DFT results

| Formula | Space group | Functional | Remark | Result |
|---|---|---|---|---|
| tetragonal MnPt$_{9}$Ta$_{2}$ | P4/mmm, No. 123 | DFT-PBEsol | - | density of states within about 0.4 eV of the Fermi energy 0.416 states/eV per atom; DOS spin polarization near E$_{F}$ -2.35 %; arithmetic mean of the Voigt and Reuss shear moduli 119.1 GPa; VRH Young's modulus 311.0 GPa; elastic constant C$_{11}$ 393.3 GPa; elastic constant C$_{12}$ 205.9 GPa |
| GeSi11 | P31m | DFT-HSE06 | doubtful: it includes the strain energy of another functional's geometry | formation energy from the elements 0.02 eV/atom |
| monoclinic CdI$_{2}$O$_{2}$Sr$_{2}$ | C2/m, No. 12 | r2SCAN+rVV10 | - | hole conductivity effective mass (directional harmonic mean) 1.156 m0; arithmetic mean of the Voigt and Reuss shear moduli 17.95 GPa; VRH Young's modulus 46.70 GPa; ν$_{VRH}$ 0.301; longitudinal acoustic velocity (polycrystalline average) 3.433 km/s |
| tetragonal AuLiRb2H6 | #139 | DFT-PBEsol | - | hole conductivity effective mass (directional harmonic mean) 0.765 m0; arithmetic mean of the Voigt and Reuss shear moduli 11.87 GPa; VRH Young's modulus 28.51 GPa; elastic constant C$_{11}$ 33.09 GPa; elastic constant C$_{12}$ 5.61 GPa |